{"formula": "TiNbRh6In4", "sg": "Cmmm, orthorhombic", "xc": "GGA-PBEsol", "electronic density of states near the Fermi level (within about 0.4 eV) [states/eV per atom]": 0.677}
{"formula": "MnFe4Pt3", "sg": "Pm, monoclinic", "case": "+2% biaxial strain in the (001) plane", "xc": "GGA-PBEsol", "electronic density of states near the Fermi level (within about 0.4 eV) [states/eV per atom]": 1.006, "largest single-site spin moment (m_max) [Bohr magnetons]": 2.921, "ΔE vs. the undeformed cell [meV per atom]": 10.93, "average in-plane stress (tensile positive) [GPa]": 6.598}
{"formula": "In6PBi2Sb3", "sg": "Cm", "case": "+1% uniaxial strain along [001]", "xc": "HSE", "electronic density of states near the Fermi level (within about 0.4 eV) [states/eV per atom]": 0.055}
{"formula": "Ni6Al5Sn", "sg": "Cmmm, orthorhombic", "xc": "GGA-PBEsol", "electronic density of states near the Fermi level (within about 0.4 eV) [states/eV per atom]": 0.402, "shear modulus (VRH average) [GPa]": 64.96, "Hill Young's modulus E_H [GPa]": 172.6, "Hill-averaged Poisson ratio": 0.329, "polycrystalline longitudinal elastic wave velocity v_l [km s⁻¹]": 6.116, "polycrystalline transverse sound velocity [km s⁻¹]": 3.089}
{"formula": "ScRhSn", "sg": "Pnma, orthorhombic", "xc": "r²SCAN", "electronic density of states near the Fermi level (within about 0.4 eV) [states/eV per atom]": 0.465}
{"formula": "MgPd2Zn", "sg": "Pm-3m, cubic", "xc": "HSE", "remark": "doubtful: the k-mesh, or the interpolation on it, may be too coarse", "electronic density of states near the Fermi level (within about 0.4 eV) [states/eV per atom]": 0.283}
{"formula": "Mn4Bi3", "sg": "C2/m, monoclinic", "xc": "GGA-PBEsol", "electronic density of states near the Fermi level (within about 0.4 eV) [states/eV per atom]": 0.793, "spin polarization near E_F [%]": -0.67, "shear modulus (VRH average) [GPa]": 37.84, "Hill Young's modulus E_H [GPa]": 93.16, "largest single-site spin moment (m_max) [Bohr magnetons]": 3.506, "Hill-averaged Poisson ratio": 0.231}
{"formula": "spinel MgNi2O4", "xc": "LDA", "electronic density of states near the Fermi level (within about 0.4 eV) [states/eV per atom]": 0.602, "spin polarization near E_F [%]": 72.46, "largest single-site spin moment (m_max) [Bohr magnetons]": 0.713}
{"formula": "C12H12Br2Cl2AuN2", "sg": "P-1, triclinic", "case": "+2.4% uniaxial strain along [100], other dimensions held", "xc": "HSE06+D3(BJ)", "electronic density of states near the Fermi level (within about 0.4 eV) [states/eV per atom]": 0.091}
{"formula": "TiNbPt14", "sg": "P-1, triclinic", "xc": "r²SCAN", "electronic density of states near the Fermi level (within about 0.4 eV) [states/eV per atom]": 0.822}
{"formula": "PtNi6AgAl8", "sg": "Cmmm, orthorhombic", "xc": "r²SCAN", "electronic density of states near the Fermi level (within about 0.4 eV) [states/eV per atom]": 0.364}
{"formula": "Pb3Si5C6Ge2", "sg": "P3m1, trigonal", "xc": "rev-vdW-DF2", "electronic density of states near the Fermi level (within about 0.4 eV) [states/eV per atom]": 0.235}